Calculated properties

Q: What does RPBE//rev-vdW-DF2 give for the step in which adsorbed MoBr4 and adsorbed SiCl3 react to give adsorbed MoBr3 and adsorbed SiBrCl3 on Si-terminated tetragonal MoSi2(112) (remark: close to its periodic image, so may depend on the cell's size; further bonds break past the saddle)?
A: The activation barrier from the separately adsorbed reactants is 1.83 eV.

Q: What does HSE06 on r²SCAN+rVV10 geometries give for Y/Nb co-substituted Pca2₁ Hf0.5Zr0.5O2 (Y on 12.5% of cation sites, Nb on 12.5% of cation sites) (fully relaxed at zero stress, one Hf12Zr12Y4Nb4O64 special quasirandom structure, uniform switching path that exchanges the polar and spacer layers) (remark: not checked against measurements; may be too low, as this method's own top may lie elsewhere; another path to the same state is lower)?
A: The switching barrier is 23.5 meV per formula unit.

Task: estimate the ωB97M-V//r²SCAN+rVV10 result for the reaction La* + THF(g) → La(THF)* at a top La atom (originally bonded to 8 Cl) on LaCl3(10-10) facet (surface unit cell of 1.96 nm²) (remark: not checked against measurements).
Answer: reaction energy of the ligand's uptake -1.36 eV

Task: estimate the r²SCAN-D4//ωB97X-D3(BJ) result for gaseous RuI(CO) (name: carbonyliodoruthenium) (remark: not checked against measurements; a ground state's spin is unsure).
Answer: vertical ionization energy 8.47 eV, adiabatic ionization energy 8.00 eV and adiabatic electron affinity 2.72 eV

Q: What does PBEsol on HSE06 geometries give for a Re atom occupying a Ga lattice site (Re_Ga) in InGaZnO4 (space group P2/m) (Ga and Zn ordered in rows, charge +3, spin 1/2, about Cs symmetry, nucleus: In with 6 O at 2.14 to 2.38 Å, 3.74 Å from the atom with the most spin) (remark: the isotropic part lacks core polarization)?
A: The isotropic ¹¹⁵In hyperfine coupling a is 41.5 MHz and the axial ¹¹⁵In hyperfine coupling b (A∥ = a + 2b) is 4.95 MHz.

Task: estimate the scalar-relativistic r²SCAN result for the Ar–Pd pair (neutral atoms, isolated) (lowest state found, V(r)/(Z_1Z_2e²/4πε_0r)) (remark: not checked against measurements).
Answer: screening function (0.25 Å apart) 0.184, screening function (0.3 Å apart) 0.147, screening function (0.35 Å apart) 0.118, screening function (0.4 Å apart) 0.0937, screening function (0.45 Å apart) 0.0758 and screening function (0.5 Å apart) 0.0622

Task: estimate the DFT (r2SCAN) result for an O vacancy with added H and F near the interface of amorphous Al2O3 on amorphous InGaZnO4 (2.4 Å into the amorphous InGaZnO4 from interface 1) (remark: one site in one model; a nearby site is lower; a lower state of another sort isn't counted; a lower structure may be missing; not checked against measurements).
Answer: binding energy (positive if bound) relative to a free H atom and a free F atom (charge +2 before and after) 8.99 eV, binding energy (positive if bound) relative to a free H atom and a free F atom (Fermi level at the VBM of amorphous InGaZnO4) 8.99 eV, binding energy (positive if bound) relative to a free H atom and a free F atom (Fermi level at mid-gap of amorphous InGaZnO4) 8.99 eV and binding energy (positive if bound) relative to a free H atom and a free F atom (Fermi level at the CBM of amorphous InGaZnO4) 8.99 eV

Q: What does ωB97X-D3(BJ) give for gaseous Cu(acac)(C2H4) (name: (acetylacetonato)(ethylene)copper)?
A: The Cu-O distance (center to ligand) is 1.940 Å, the Cu-C distance (center to ligand) is 2.003 Å, the C2H4-Cu-O angle is 131 degrees and the O-Cu-O angle is 98 degrees.